First-principles data

## Ba2Pt4Ga3Ge (P-4m2)
r2SCAN results
L*: 83
a* value: -3
CIELAB b*: 18
metric chroma C*ab: 18

## Ba3Sr4Sn4 (Immm)
r2SCAN results
energy offset between the first and second valence bands: 0.13 eV